Relaxed structures from a DFT study of these cases:
- Mg on Ga's site with added H near the interface of amorphous HfO2 on amorphous InGaZnO4
- Mg on Ga's site near the interface of amorphous HfO2 on amorphous InGaZnO4

They can include metastable forms and reference structures, such as a clean host or a free molecule. Learned potentials proposed many of the starting structures, and made any amorphous part.

A periodic cell (Ga19Hf40In20MgO160Zn20, net moment 1 μB), relaxed in HSE06:
260
Lattice="11 0 0 0 11 0 0 0 26.3517" pbc="T T T"
O 7.903 1.071 0.058
O 6.058 8.413 0.109
In 1.721 9.321 0.241
O 4.37 5.724 0.42
O 5.196 0.089 0.48
Ga 0.864 4.324 0.718
O 3.434 8.28 0.656
In 9.578 2.115 0.907
O 10.396 5.602 0.873
Zn 5.228 2.029 1.001
O 0.197 7.966 1.125
O 7.675 9.786 1.511
Zn 6.971 7.467 1.575
O 7.191 5.404 1.674
In 4.851 9.555 1.805
In 1.89 1.029 1.91
In 9.707 9.516 1.869
O 0.747 10.287 1.861
O 0.761 2.827 1.989
O 1.847 5.357 1.981
Zn 7.269 0.59 2.06
O 3.645 2.146 2.206
Ga 9.007 5.499 2.208
In 3.636 6.6 2.177
O 8.772 7.432 2.314
O 6.599 2.407 2.381
Ga 0.655 6.758 2.463
O 9.245 3.663 2.63
O 9.251 0.887 2.679
O 5.351 7.735 2.77
O 3.216 10.432 2.813
Zn 2.963 3.779 2.908
Zn 6.199 4.21 2.909
O 1.993 7.815 3.113
O 5.863 10.826 3.404
O 4.512 4.898 3.471
O 10.468 5.917 3.627
Ga 1.655 9.606 3.571
Zn 4.247 0.919 3.699
Zn 8.161 2.438 3.823
In 0.108 3.839 3.795
O 10.28 9.277 3.927
O 1.23 0.581 4.102
O 7.655 5.961 4.537
In 9.099 7.579 4.515
In 10.197 0.352 4.594
O 1.999 4.006 4.59
In 5.786 7.142 4.727
Ga 6.833 10.348 4.862
O 6.802 3.249 5.034
O 3.688 6.829 4.976
O 7.262 8.614 4.989
O 8.177 0.63 5.244
O 10.232 2.614 5.197
O 3.756 1.681 5.394
O 2.069 9.415 5.434
In 3.629 4.828 5.566
Ga 7.262 4.791 5.903
Zn 5.457 2.132 6.034
In 2.026 0.597 6.088
Ga 3.007 8.011 6.154
O 5.635 5.583 6.31
O 5.984 0.057 6.358
O 9.91 7.476 6.455
O 10.955 10.72 6.493
Zn 0.381 8.767 6.747
O 4.741 8.466 6.769
Ga 10.652 3.013 6.949
Ga 7.755 0.956 7.08
O 0.078 4.731 7.415
O 8.336 4.864 7.402
O 1.799 7.382 7.364
Ga 4.867 10.135 7.509
O 1.015 1.886 7.617
O 3.302 4.456 7.588
Ga 9.771 6.061 7.572
O 6.494 2.245 7.687
Zn 5.549 6.939 7.732
O 3.134 10.732 7.708
O 9.202 2.137 7.768
Zn 1.746 5.569 8.094
O 8.44 10.58 8.095
In 10.394 0.347 8.434
O 7.194 7.261 8.666
O 0.603 9.518 8.821
In 7.816 3.437 8.945
O 5.716 10.469 9.092
Zn 2.065 2.18 9.178
Zn 5.518 1.421 9.338
Ga 4.21 4.5 9.281
O 4.55 6.37 9.282
O 10.267 6.632 9.312
In 7.593 9.154 9.271
Ga 2.378 9.961 9.254
O 3.983 2.627 9.586
O 3.612 8.811 9.885
O 6.127 4.442 10.034
Ga 10.927 8.289 10.044
O 2.4 5.374 10.099
O 2.25 0.424 10.32
O 7.124 1.918 10.295
O 10.119 0.893 10.391
Ga 3.153 7.123 10.514
O 9.075 3.912 10.56
In 6.349 6.582 10.554
O 9.323 8.993 10.567
Ga 9.644 5.652 10.761
Mg 4.987 9.831 10.923
O 1.424 2.716 10.955
O 1.388 7.878 11.08
O 6.61 8.687 11.083
In 8.349 0.686 11.364
Zn 0.686 0.63 11.564
O 5.18 0.724 11.646
In 3.426 1.852 11.629
Ga 1.708 4.387 11.639
O 8.195 6.359 11.612
Zn 6.691 3.326 11.726
O 0.004 5.186 11.901
O 4.525 6.813 11.895
O 3.515 3.959 12.132
In 9.819 3.259 12.488
In 8.545 8.425 12.466
O 0.311 9.978 12.573
O 4.374 9.745 12.772
O 7.911 2.189 12.875
Ga 4.448 5.289 12.901
Ga 1.024 8.336 12.953
O 8.143 10.511 12.997
O 10.746 1.587 13.183
O 6.159 4.556 13.162
O 2.595 1.05 13.33
O 10.374 7.485 13.337
Zn 5.552 8.418 13.418
O 2.002 6.725 13.459
O 1.18 3.932 13.597
Zn 7.739 5.825 13.723
O 7.205 7.66 13.801
Zn 10.213 10.728 13.91
O 9.379 4.628 13.995
Hf 0.223 5.742 14.124
Zn 3.243 10.362 14.166
Hf 1.387 2.135 14.477
Hf 7.39 0.987 14.614
O 4.243 5.536 14.732
O 1.859 8.89 14.725
O 5.63 2.279 15.073
O 4.704 8.262 15.244
Hf 2.987 7.168 15.264
Hf 5.663 4.257 15.395
O 8.924 10.902 15.381
O 0.635 0.333 15.514
O 8.398 2.374 15.702
O 7.335 5.222 15.679
O 6.069 10.854 15.721
O 1.637 5.695 15.82
O 2.84 2.621 15.858
O 0.043 2.809 15.928
O 10.195 6.023 15.909
O 3.326 10.762 16.078
Hf 9.184 4.279 16.191
Hf 4.51 1.282 16.531
Hf 9.966 1.159 16.558
Hf 5.822 9.043 16.745
Hf 1.303 9.762 16.712
O 7.505 8.072 16.925
O 2.398 7.887 17.128
O 10.801 8.274 17.125
O 5.384 4.284 17.332
Hf 0.592 6.425 17.435
Hf 1.756 3.361 17.492
O 10.883 4.353 17.65
O 10.471 10.617 17.808
O 5.076 7.412 17.86
O 5.841 1.477 18.042
O 8.307 4.628 17.956
Hf 6.745 6.115 18.136
Hf 9.037 8.769 18.128
O 9.328 1.988 18.292
O 3.468 2.294 18.265
O 2.238 10.274 18.36
O 2.102 5.16 18.547
O 5.104 9.921 18.503
O 7.962 10.418 18.56
O 1.029 2.001 18.679
Hf 3.539 8.514 19.003
Hf 5.22 3.222 19.15
O 8.121 7.194 19.188
Hf 9.827 3.776 19.296
O 10.586 6.144 19.316
Hf 9.671 0.42 19.637
Hf 6.31 0.254 19.739
Hf 2.555 0.852 19.686
O 5.834 5.305 19.683
O 1.665 7.78 19.683
O 9.98 8.978 19.96
O 6.837 2.512 20.172
O 4.556 1.276 20.37
Hf 1.374 5.777 20.364
O 8.633 4.775 20.529
O 0.52 0.178 20.614
O 4.264 7.601 20.641
O 3 9.929 20.609
O 9.705 2.201 20.744
O 0.416 4.044 20.723
O 4.177 3.833 20.79
O 8.106 0.174 20.919
Hf 9.254 6.682 20.898
Hf 0.795 9.129 21.027
O 2.274 2.004 21.39
O 5.99 9.921 21.433
Hf 4.671 5.727 21.58
Hf 7.53 3.554 21.738
O 0.158 7.032 21.738
Hf 0.381 2.241 21.866
O 7.92 7.827 21.86
O 2.547 5.936 21.972
Hf 4.187 9.228 22.241
Hf 4.129 2.335 22.317
O 6.508 5.218 22.274
Hf 7.903 9.777 22.383
O 2.079 8.69 22.592
O 10.073 9.554 22.568
O 4.043 0.228 22.842
O 8.944 5.625 22.85
O 6.167 2.435 22.887
O 5.086 7.39 23.076
O 8.728 2.883 23.229
O 4.145 4.286 23.205
O 0.601 0.819 23.45
Hf 1.536 6.964 23.434
O 0.406 3.389 23.524
Hf 7.25 6.727 23.554
O 8.514 0.113 24.013
O 7.247 8.77 24.105
O 3.257 2.112 24.297
Hf 9.69 4.418 24.328
Hf 10.402 10.411 24.366
O 3.974 9.27 24.494
O 6.125 0.32 24.585
Hf 7.334 1.989 24.561
O 0.099 6.021 24.577
O 2.957 6.347 24.688
Hf 4.13 0.239 24.867
O 5.893 5.858 24.881
O 0.625 8.632 24.89
Hf 1.199 2.06 24.994
Hf 3.983 4.358 25.166
O 8.502 6.371 25.242
Hf 4.582 7.428 25.303
O 8.211 3.629 25.546
O 5.542 3.091 25.752
Hf 10.166 7.271 25.848
Hf 7.287 10.026 25.78
O 10.811 0.79 25.921
O 10.721 3.325 25.932
O 9.311 9.242 25.881
O 2.241 3.693 25.995
O 2.387 0.372 26.121
Zn 6.818 4.799 26.232

A periodic cell (Ga19Hf40In20MgO160Zn20, charge -1), relaxed in HSE06:
260
Lattice="11 0 0 0 11 0 0 0 26.3517" pbc="T T T"
O 7.89 1.083 0.062
O 6.062 8.418 0.108
In 1.726 9.329 0.24
O 4.371 5.737 0.427
O 5.197 0.094 0.476
Ga 0.866 4.344 0.712
O 3.441 8.294 0.664
In 9.558 2.142 0.909
O 10.389 5.611 0.875
Zn 5.252 2.034 1.009
O 0.203 7.98 1.123
O 7.667 9.802 1.517
Zn 6.986 7.486 1.578
O 7.192 5.415 1.698
In 4.86 9.575 1.818
In 1.893 1.048 1.917
In 9.71 9.551 1.869
O 0.757 10.302 1.855
O 0.776 2.854 1.985
O 1.855 5.387 1.957
Zn 7.284 0.601 2.096
O 3.657 2.16 2.196
Ga 9.01 5.515 2.226
In 3.65 6.622 2.193
O 8.787 7.455 2.306
O 6.616 2.416 2.392
Ga 0.664 6.776 2.46
O 9.246 3.669 2.635
O 9.27 0.877 2.668
O 5.373 7.758 2.766
O 3.222 10.459 2.81
Zn 2.963 3.794 2.879
Zn 6.222 4.213 2.966
O 1.996 7.835 3.112
O 5.868 10.842 3.426
O 4.509 4.916 3.452
O 10.476 5.933 3.62
Ga 1.656 9.629 3.568
Zn 4.259 0.946 3.706
In 0.116 3.854 3.792
Zn 8.178 2.46 3.878
O 10.308 9.301 3.919
O 1.23 0.625 4.092
O 7.689 5.995 4.538
In 9.129 7.609 4.518
In 10.203 0.372 4.606
O 2.008 4.049 4.557
In 5.831 7.198 4.731
O 3.73 6.903 4.942
Ga 6.838 10.394 4.899
O 6.781 3.314 5.024
O 7.301 8.664 4.981
O 10.217 2.65 5.191
O 8.182 0.686 5.255
O 3.774 1.71 5.393
O 2.107 9.471 5.41
In 3.644 4.897 5.512
Ga 7.283 4.835 5.922
In 2.046 0.626 6.082
Zn 5.446 2.177 6.101
Ga 3.048 8.077 6.138
O 5.665 5.656 6.295
O 6 0.095 6.395
O 9.936 7.504 6.448
O 10.976 10.731 6.484
O 4.771 8.54 6.764
Zn 0.406 8.788 6.773
Ga 10.653 3.057 6.948
Ga 7.757 0.996 7.126
O 1.831 7.429 7.322
O 0.106 4.774 7.394
O 8.373 4.885 7.402
O 3.327 4.523 7.505
O 1.027 1.921 7.578
Ga 9.791 6.095 7.574
Ga 4.881 10.191 7.569
O 6.512 2.291 7.71
Zn 5.569 7.011 7.721
O 3.133 10.751 7.711
O 9.231 2.156 7.766
Zn 1.776 5.623 8.08
O 8.46 10.588 8.084
In 10.413 0.377 8.418
O 7.207 7.322 8.66
O 0.62 9.542 8.826
In 7.852 3.468 9.006
Zn 2.069 2.231 9.142
Ga 4.319 4.521 9.138
O 4.537 6.412 9.232
O 5.723 10.523 9.151
O 10.271 6.7 9.305
In 7.563 9.214 9.305
Ga 2.397 9.987 9.272
Zn 5.566 1.495 9.498
O 3.953 2.711 9.493
O 6.138 4.467 9.872
O 3.65 8.867 9.912
O 2.351 5.476 10.041
Ga 10.919 8.349 10.072
O 2.278 0.469 10.315
O 7.355 1.862 10.26
O 10.233 0.866 10.39
O 9.263 3.923 10.488
In 6.351 6.575 10.512
Ga 3.179 7.165 10.493
O 9.309 9.047 10.611
Ga 9.687 5.68 10.743
O 1.381 2.781 10.905
O 1.394 7.928 11.082
O 6.602 8.715 11.109
Mg 4.988 9.976 11.065
In 8.499 0.593 11.386
Ga 1.681 4.472 11.526
Zn 0.754 0.592 11.603
O 5.221 1.155 11.554
In 3.355 1.946 11.602
O 8.194 6.328 11.567
O 4.56 6.745 11.845
Zn 6.4 2.776 11.914
O 0.037 5.275 11.912
O 3.402 4.009 12.142
In 9.825 3.235 12.436
In 8.487 8.367 12.49
O 0.344 9.972 12.611
O 4.272 9.557 12.797
O 7.955 2.072 12.93
Ga 4.467 5.242 12.866
Ga 1.028 8.318 12.957
O 8.17 10.447 13.038
O 6.108 4.369 13.114
O 10.725 1.553 13.18
O 2.557 1.04 13.293
O 10.354 7.49 13.342
Zn 5.472 8.287 13.403
O 1.994 6.714 13.464
O 1.094 3.899 13.612
Zn 7.69 5.68 13.605
O 7.127 7.51 13.76
Zn 10.217 10.682 13.94
O 9.369 4.59 13.957
Hf 0.216 5.726 14.103
Zn 3.253 10.347 14.131
Hf 1.365 2.122 14.461
Hf 7.42 0.928 14.653
O 4.258 5.525 14.698
O 1.825 8.845 14.777
O 5.636 2.231 15.092
Hf 2.98 7.144 15.268
O 4.708 8.198 15.322
Hf 5.636 4.217 15.386
O 8.939 10.848 15.434
O 0.627 0.306 15.531
O 7.329 5.133 15.613
O 8.418 2.326 15.732
O 2.841 2.6 15.846
O 1.643 5.66 15.828
O 6.066 10.815 15.752
O 10.192 5.991 15.896
O 0.056 2.778 15.957
O 3.31 10.741 16.052
Hf 9.168 4.256 16.163
Hf 4.5 1.245 16.53
Hf 9.98 1.134 16.588
Hf 1.311 9.73 16.701
Hf 5.824 9.012 16.764
O 7.511 8.039 16.934
O 10.794 8.251 17.135
O 2.399 7.849 17.155
O 5.384 4.285 17.339
Hf 0.582 6.397 17.422
Hf 1.743 3.34 17.474
O 10.873 4.337 17.654
O 10.458 10.59 17.849
O 8.3 4.626 17.938
O 5.087 7.399 17.926
O 5.832 1.464 18.05
Hf 9.036 8.753 18.138
Hf 6.731 6.1 18.164
O 9.32 1.974 18.316
O 3.458 2.278 18.261
O 2.251 10.258 18.355
O 5.089 9.915 18.516
O 2.091 5.138 18.551
O 7.95 10.396 18.582
O 1.023 1.974 18.669
Hf 3.532 8.501 19.011
Hf 5.204 3.208 19.147
O 8.11 7.184 19.204
Hf 9.812 3.778 19.295
O 10.582 6.13 19.321
Hf 6.295 0.242 19.741
Hf 9.653 0.417 19.654
Hf 2.542 0.837 19.68
O 5.829 5.287 19.709
O 1.662 7.771 19.704
O 9.969 8.922 19.987
O 6.824 2.509 20.173
O 4.543 1.269 20.373
Hf 1.369 5.765 20.361
O 8.624 4.781 20.533
O 0.503 0.166 20.619
O 2.982 9.921 20.621
O 0.408 4.033 20.722
O 4.253 7.595 20.665
O 9.689 2.203 20.761
O 4.162 3.825 20.793
O 8.09 0.174 20.933
Hf 9.252 6.696 20.903
Hf 0.789 9.117 21.037
O 2.262 1.993 21.388
O 5.978 9.915 21.443
Hf 4.663 5.718 21.591
Hf 7.519 3.554 21.735
O 0.156 7.024 21.751
Hf 0.373 2.241 21.868
O 7.908 7.83 21.87
O 2.536 5.922 21.978
Hf 4.178 9.221 22.249
Hf 4.118 2.329 22.316
O 6.503 5.216 22.287
Hf 7.893 9.779 22.396
O 2.072 8.683 22.606
O 10.06 9.556 22.581
O 4.033 0.225 22.845
O 6.154 2.435 22.886
O 8.943 5.636 22.859
O 5.083 7.389 23.091
O 8.705 2.899 23.245
O 4.141 4.286 23.21
Hf 1.532 6.955 23.438
O 0.594 0.822 23.456
O 0.392 3.393 23.524
Hf 7.244 6.731 23.561
O 8.505 0.119 24.022
O 7.242 8.776 24.116
O 3.25 2.112 24.294
Hf 9.682 4.426 24.337
Hf 10.393 10.418 24.375
O 3.965 9.273 24.502
O 6.117 0.329 24.583
Hf 7.313 2.006 24.573
O 0.093 6.026 24.592
O 2.958 6.348 24.693
Hf 4.122 0.244 24.868
O 5.89 5.854 24.89
O 0.616 8.64 24.897
Hf 1.193 2.065 24.999
Hf 3.989 4.368 25.171
O 8.493 6.379 25.252
Hf 4.582 7.433 25.315
O 8.214 3.635 25.572
O 5.548 3.091 25.748
Hf 7.278 10.041 25.788
O 10.799 0.804 25.925
O 10.723 3.336 25.934
Hf 10.16 7.282 25.86
O 9.304 9.254 25.893
O 2.243 3.703 25.989
O 2.381 0.384 26.118
Zn 6.825 4.819 26.254

A periodic cell (Ga19Hf40In20MgO160Zn20, charge -1), relaxed in HSE06:
260
Lattice="11 0 0 0 11 0 0 0 26.3517" pbc="T T T"
O 7.871 1.086 0.068
O 6.041 8.418 0.114
In 1.714 9.327 0.236
O 4.357 5.731 0.427
O 5.184 0.093 0.468
Ga 0.844 4.343 0.709
O 3.425 8.288 0.66
In 9.545 2.137 0.91
O 10.366 5.605 0.867
Zn 5.24 2.029 1.016
O 0.191 7.972 1.123
O 7.645 9.796 1.519
Zn 6.966 7.485 1.583
O 7.17 5.412 1.706
In 4.843 9.57 1.809
O 0.74 10.294 1.847
In 1.872 1.042 1.911
In 9.691 9.554 1.864
O 0.752 2.846 1.976
O 1.836 5.383 1.952
Zn 7.276 0.601 2.093
O 3.637 2.15 2.19
Ga 8.991 5.505 2.216
In 3.632 6.618 2.19
O 8.77 7.446 2.3
O 6.6 2.409 2.406
Ga 0.645 6.77 2.461
O 9.223 3.658 2.632
O 9.266 0.851 2.652
O 5.352 7.752 2.769
O 3.199 10.449 2.801
Zn 2.941 3.787 2.859
Zn 6.214 4.208 2.982
O 1.979 7.827 3.109
O 4.49 4.9 3.45
O 5.84 10.834 3.401
O 10.455 5.92 3.614
Ga 1.634 9.62 3.557
Zn 4.231 0.934 3.704
In 0.09 3.84 3.786
Zn 8.162 2.455 3.892
O 10.294 9.28 3.912
O 1.207 0.609 4.089
O 1.982 4.027 4.536
O 7.667 5.979 4.548
In 9.107 7.592 4.508
In 10.182 0.346 4.602
In 5.806 7.189 4.734
O 3.702 6.883 4.927
Ga 6.813 10.375 4.864
O 6.754 3.316 5.034
O 7.284 8.65 4.971
O 8.155 0.67 5.223
O 10.172 2.619 5.164
O 3.745 1.691 5.392
O 2.077 9.453 5.401
In 3.618 4.878 5.489
Ga 7.251 4.832 5.943
In 2.017 0.596 6.081
Zn 5.423 2.157 6.09
Ga 3.016 8.055 6.119
O 5.646 5.676 6.316
O 5.97 0.077 6.351
O 9.906 7.479 6.444
O 10.94 10.713 6.491
O 4.742 8.527 6.739
Zn 0.374 8.778 6.763
Ga 10.626 2.997 6.919
Ga 7.73 0.944 7.094
O 0.097 4.718 7.309
O 1.801 7.406 7.306
O 8.335 4.888 7.432
O 3.268 4.488 7.461
Ga 9.807 6.036 7.53
Ga 4.852 10.186 7.539
O 0.982 1.874 7.569
O 6.511 2.247 7.688
Zn 5.519 7.033 7.739
O 3.1 10.727 7.705
O 9.211 2.112 7.764
O 8.455 10.524 8.011
Zn 1.733 5.599 8.054
In 10.372 0.328 8.463
O 7.06 7.375 8.844
O 0.623 9.505 8.814
In 7.86 3.385 8.997
Zn 2.018 2.197 9.115
Ga 4.209 4.472 9.108
O 5.698 10.538 9.093
O 4.508 6.352 9.209
O 10.321 6.592 9.259
In 7.59 9.249 9.337
Ga 2.4 9.959 9.281
O 3.889 2.656 9.435
Zn 5.54 1.506 9.463
O 6.075 4.351 9.757
O 3.705 8.877 9.907
O 2.344 5.448 9.995
Ga 10.983 8.234 10.017
O 2.176 0.443 10.308
O 7.29 1.886 10.317
O 10.008 0.757 10.447
O 9.226 3.91 10.51
In 6.342 6.281 10.487
Ga 3.218 7.157 10.454
O 9.386 8.854 10.595
Ga 9.685 5.662 10.745
O 1.333 2.771 10.875
O 1.468 7.914 11.049
Mg 5.003 10.12 11.09
O 6.959 9.628 11.269
In 8.201 0.392 11.437
Zn 0.606 0.568 11.546
O 5.137 1.156 11.522
Ga 1.664 4.46 11.507
O 8.165 6.337 11.526
In 3.274 1.935 11.563
O 4.66 6.746 11.788
O 0.067 5.34 11.883
Zn 6.325 2.717 11.962
O 3.454 4.032 12.001
In 9.661 3.103 12.413
In 8.63 8.432 12.546
O 0.466 9.998 12.665
Ga 4.457 5.247 12.84
O 4.282 9.525 12.783
Ga 1.107 8.329 12.933
O 7.875 1.974 12.975
O 6.111 4.375 13.056
O 10.8 1.605 13.201
O 2.668 1.079 13.347
O 10.429 7.506 13.339
O 8.47 10.459 13.3
O 1.253 3.961 13.543
Zn 7.704 5.687 13.549
O 2.058 6.737 13.452
Zn 5.513 8.334 13.451
O 7.169 7.542 13.657
O 9.416 4.57 13.891
Hf 0.26 5.718 14.048
Zn 10.344 10.729 14.03
Zn 3.282 10.358 14.129
Hf 1.438 2.194 14.42
O 4.273 5.523 14.663
Hf 7.555 0.884 14.781
O 1.877 8.847 14.803
O 5.722 2.247 15.14
Hf 3.009 7.145 15.278
O 4.755 8.178 15.33
Hf 5.651 4.222 15.383
O 7.357 5.127 15.515
O 0.709 0.325 15.56
O 8.568 2.359 15.745
O 9.034 10.871 15.681
O 2.931 2.648 15.836
O 1.674 5.658 15.826
O 10.226 6.016 15.837
O 6.119 10.819 15.777
O 0.188 2.839 15.933
Hf 9.179 4.307 16.13
O 3.393 10.726 16.064
Hf 4.528 1.274 16.53
Hf 10.128 1.207 16.688
Hf 1.349 9.726 16.705
Hf 5.818 9.043 16.791
O 7.517 8.099 16.933
O 10.808 8.279 17.128
O 2.416 7.849 17.167
O 5.427 4.335 17.337
Hf 1.772 3.379 17.433
Hf 0.582 6.411 17.399
O 10.864 4.358 17.638
O 8.296 4.693 17.896
O 5.085 7.424 17.946
O 10.485 10.613 17.944
O 5.833 1.487 18.067
Hf 9.051 8.82 18.128
Hf 6.721 6.14 18.203
O 3.463 2.323 18.272
O 9.316 2.019 18.36
O 2.285 10.268 18.354
O 1.024 1.933 18.53
O 2.085 5.173 18.539
O 5.101 9.928 18.559
O 7.95 10.433 18.642
Hf 3.527 8.522 19.029
Hf 5.207 3.24 19.153
O 8.103 7.241 19.198
Hf 9.795 3.845 19.29
O 10.576 6.143 19.306
Hf 9.614 0.47 19.693
Hf 2.53 0.862 19.666
O 5.809 5.323 19.727
O 1.655 7.8 19.715
Hf 6.281 0.262 19.77
O 9.961 8.887 20.008
O 6.818 2.548 20.185
O 4.531 1.288 20.378
Hf 1.361 5.791 20.351
O 8.587 4.839 20.505
O 0.477 0.208 20.625
O 2.957 9.952 20.634
O 0.415 4.041 20.684
O 4.239 7.619 20.684
O 9.654 2.271 20.795
O 4.154 3.843 20.793
Hf 9.247 6.753 20.883
O 8.067 0.215 20.988
Hf 0.776 9.145 21.045
O 2.248 2.021 21.369
O 5.963 9.926 21.463
Hf 4.65 5.73 21.604
Hf 7.547 3.576 21.748
O 0.147 7.032 21.752
Hf 0.361 2.27 21.875
O 7.894 7.84 21.885
O 2.523 5.931 21.975
Hf 4.111 2.344 22.311
O 6.488 5.22 22.294
Hf 4.158 9.235 22.258
Hf 7.869 9.79 22.419
O 2.055 8.694 22.612
O 10.047 9.57 22.582
O 4.015 0.242 22.846
O 8.923 5.612 22.849
O 6.151 2.457 22.884
O 5.069 7.395 23.101
O 4.126 4.296 23.211
O 8.701 2.896 23.275
Hf 1.516 6.959 23.434
O 0.577 0.837 23.454
O 0.389 3.415 23.525
Hf 7.235 6.726 23.561
O 8.491 0.117 24.041
O 7.226 8.773 24.131
O 3.237 2.128 24.294
Hf 9.659 4.441 24.355
Hf 10.382 10.427 24.38
O 3.954 9.283 24.503
O 6.104 0.333 24.575
Hf 7.295 2.017 24.58
O 0.081 6.036 24.592
O 2.942 6.351 24.693
Hf 4.109 0.256 24.868
O 5.88 5.858 24.894
O 0.6 8.647 24.897
Hf 1.179 2.073 24.997
Hf 3.967 4.368 25.171
O 8.491 6.371 25.241
Hf 4.57 7.435 25.31
O 8.189 3.643 25.589
O 5.526 3.089 25.753
Hf 7.259 10.046 25.792
O 10.788 0.807 25.927
O 10.704 3.333 25.93
Hf 10.146 7.29 25.86
O 9.291 9.258 25.9
O 2.224 3.706 25.992
O 2.366 0.387 26.113
Zn 6.787 4.812 26.267
